{"compound": "beta-silicon nitride", "space_group": "P63/m", "system": "carbon–hydrogen complex (C_N–H_i), charge 0, Cs symmetry, atom: the defect's H, with 1 C as neighbours", "method": "DFT-r2SCAN", "single-atom (Einstein) wavenumber (stiffest axis, with all other atoms held) [cm-1]": 2828, "single-atom (Einstein) wavenumber (middle axis, with all other atoms held) [cm-1]": 1120, "single-atom (Einstein) wavenumber (softest axis, with all other atoms held) [cm-1]": 953}
{"compound": "diamond cubic silicon", "space_group": "Fd-3m", "system": "selenium–fluorine complex (Se_Si–F_i), charge +1, C1 symmetry, atom: the defect's F, with 1 Si as neighbours", "method": "DFT-r2SCAN", "single-atom (Einstein) wavenumber (stiffest axis, with all other atoms held) [cm-1]": 667, "single-atom (Einstein) wavenumber (middle axis, with all other atoms held) [cm-1]": 129, "single-atom (Einstein) wavenumber (softest axis, with all other atoms held) [cm-1]": 102}
{"compound": "sinoite (disilicon dinitride oxide)", "system": "aluminum–vacancy complex (Al_Si–V_O), charge +1, C1 symmetry, atom: the defect's Al, with 3 N as neighbours", "method": "PBEsol at r²SCAN's lattice", "single-atom (Einstein) wavenumber (stiffest axis, with all other atoms held) [cm-1]": 634}
{"compound": "theta-Al2O3", "space_group": "C2/m", "system": "F on O's site next to interstitial H, charge 0, at a 3-fold site of O, C1 symmetry, atom: the defect's F, with 3 Al and 1 H as neighbours", "method": "DFT-r2SCAN", "single-atom (Einstein) wavenumber (stiffest axis, with all other atoms held) [cm-1]": 491, "single-atom (Einstein) wavenumber (middle axis, with all other atoms held) [cm-1]": 320, "single-atom (Einstein) wavenumber (softest axis, with all other atoms held) [cm-1]": 256}